Simulation summary

| crystal | symmetry | case | method | remark | result |
|---|---|---|---|---|---|
| gaseous MoBr4 | - | name: molybdenum tetrabromide | binary-encounter-Bethe (BEB) theory on G0W0 levels//ωB97X-D3(BJ) | not checked against measurements | total electron-impact ionization cross section at 10 eV 0.185 Å²; total electron-impact ionization cross section at 12 eV 1.07 Å²; total electron-impact ionization cross section at 15 eV 4.95 Å²; total electron-impact ionization cross section at 20 eV 10.7 Å²; total electron-impact ionization cross section at 30 eV 17.3 Å²; total electron-impact ionization cross section at 50 eV 21.6 Å² |
| Al | Fm-3m | Ti on Al's site at the 1/2⟨110⟩ 60° dislocation, Burgers vector 1/2⟨110⟩, line along ⟨110⟩, glide plane (111), one defect per 8.5 Å of line | PBEsol | the same calculation in r2SCAN missed its lab check; only the best place tried, as it's hardly bound or is repelled | segregation energy to the dislocation, sign chosen so that positive means attraction 0.00 eV |
| gas-phase oxidative-addition pathway from Co(CH2CHCH2)(CO)2 + H2O to CoH(CH2CHCH2)(OH)(CO)2 | - | - | transition-state theory with Eckart tunneling on ωB97M-V//ωB97X-D3(BJ) | this method missed its lab check on rates; may be far slower at low pressure | log10 of the reaction efficiency k/k_coll at 200 °C in the high-pressure limit -20.6 |
| bare rutile TiO2(110) | - | reaction H2 → H* + H* (dissociative adsorption), 1.15 nm² cell | r2SCAN+rVV10 | sensitive to the slab's thickness | difference in zero-point energy between the transition state and the adsorbed state -0.02 eV; zero-point energy correction to the transition-state energy relative to the separated reactants 0.09 eV; ZPE correction to the adsorption energy of the unreacted adsorbed state 0.11 eV |
| cassiterite (tin dioxide) | - | In-In pair (In_Sn–In_Sn), charge +1, spin 3/2, about C1 symmetry, nucleus: Sn with 6 O at 2.01 to 2.17 Å, 3.79 Å from the atom with the most spin | r2SCAN on HSE06 geometries | a lower, rearranged state exists; a state with opposed spins is lower; the ground state is unsure | site spin magnetisation (Voronoi-cell integration) -0.007 electrons |
| BH3* dissociation to BH2* + H* on Br/Mo(321) with 7.2 Br atoms/nm² | - | 1.11 nm² cell | harmonic transition-state theory on RPBE//rev-vdW-DF2 | any barrier to entering the layer is left out | log10(sr) at 300 °C, with sr the reactive sticking coefficient without blocking by the layer 0.0 |
| reaction Si2H6* → SiH3SiH2* + H* on Si-terminated IrSi(011) (axes b < a < c) precovered with 4.4 PF3 per nm² | - | 1.57 nm² cell | rev-vdW-DF2 | this method missed its lab check on clean surfaces' barriers; the saddle has no imaginary mode on a rigid slab | ETS − EIS, with the adsorbed reactant as initial state 0.15 eV |
| Nb on 1L 1T-ZrS2 (one adsorbed atom) | - | - | rev-vdW-DF2 | the same calculation in r2SCAN+rVV10 missed its lab check on barriers | minimum activation energy for surface diffusion by hopping 1.212 eV |
| trinickel aluminide | No. 221 | randomly placed Al atoms on Ni sites, 2.9 per 100 lattice sites, or 4% of the Ni sites, begun with parallel moments | PBEsol | any ferromagnetism of this host is weak, and may not be real | mean absolute local magnetic moment 0.09 Bohr magnetons; maximum absolute atomic magnetic moment 0.23 Bohr magnetons |
| a free-standing (001) film of 6 cation layers cut from polar orthorhombic (Pca21) Hf0.5Zr0.5O2 | - | polar axis c, Hf and Zr in alternate planes, 1×2 cell, with 2 × (OH⁻ added on the positive face and H⁺ added on the negative face), doped with 1 N for O and 1 F for O per 53 Å² cell, dopants in the outermost cation layer at the polarization's negative face | one-shot HSE06 on r2SCAN+rVV10 orbitals and geometries | not checked against measurements | solution energy of N taking up HF and NH3 and giving off H2O 0.056 eV per N |
| cleavage of the Si-N bond in Si(NH2)3-NH2 (Si3N4 cluster model) by aqueous HF in the presence of H3PO4 | - | 3 further explicit waters, etchant at 1 mol/L, its parts already together, associative path | r2SCAN-D4/SMD//B3LYP-D4 | this method missed its lab check; the change with temperature is unreliable; another of the molecules may react from a side branch more easily; ωB97M-V's Si-N barriers are far below those from measured etch rates | log10(k_Eyring/s⁻¹) per bond at 80 °C with 1 mol/L pre-associated etchant 7.1; log10(k_Eyring/s⁻¹) per bond at 160 °C with 1 mol/L pre-associated etchant 8.2 |
| monoclinic ZrO2 | P21/c | Ti on Zr's site next to a vacancy of O, charge -1, spin 1/2, on the O site with 3 Zr at a mean 2.09 Å, about C1 symmetry, nucleus: O with 3 Zr at 2.11 to 2.22 Å and 1 Ti at 2.22 Å, 2.22 Å from the atom with the most spin | r2SCAN on HSE06 geometries | - | e²qQ/h for ¹⁷O -0.67 MHz; site spin magnetisation (Voronoi-cell integration) 0.023 electrons |